DFT results

* PtNb in Amm2, +0.5% uniaxial strain along [001]: PET-MAD-S 1.6 (machine-learned potential) frequency of the lowest Γ-point optical mode (negative values denote imaginary frequencies) 80.83 cm-1
* AgBa2Br5 in C2/c: DFT-PBEsol frequency of the lowest Γ-point optical mode (negative values denote imaginary frequencies) 24.45 cm-1, direction-averaged optical dielectric constant 4.121, orientationally averaged refractive index in the long-wavelength limit 2.030
* AuIrHf$_4$ in P4/mmm, +1% uniaxial strain along [001]: DFT (r2SCAN) frequency of the lowest Γ-point optical mode (negative values denote imaginary frequencies) 63.40 cm-1
* Sn$_2$Co$_2$ZrLa in P$\bar{3}$m1, on the lattice of LaZrCo2Ge2: DFT (r2SCAN) frequency of the lowest Γ-point optical mode (negative values denote imaginary frequencies) 138.0 cm-1
* Au$_2$VNb in P4/mmm, -1.5% biaxial strain in the (110) plane: DFT-PBEsol frequency of the lowest Γ-point optical mode (negative values denote imaginary frequencies) 87.67 cm-1
* Cr$_6$S in P$\bar{3}$1m: hybrid DFT (HSE06) frequency of the lowest Γ-point optical mode (negative values denote imaginary frequencies) -160.9 cm-1
* SnCu in P6/mmm: vdW-DF2 frequency of the lowest Γ-point optical mode (negative values denote imaginary frequencies) -27.26 cm-1
* Al$_3$PAsSb in P3m1, +1.6% biaxial strain in the (11-20) plane: DFT (r2SCAN) frequency of the lowest Γ-point optical mode (negative values denote imaginary frequencies) 60.32 cm-1, Tr(κ$_L$)/3 at 300 K 34.92 W/(m K), κ$_L$ (⊥ c, 300 K) 40.69 W/(m K), lattice thermal conductivity in the c direction at 300 K 23.38 W/(m K), directionally averaged lattice thermal conductivity at 300 K without isotope scattering 35.64 W/(m K)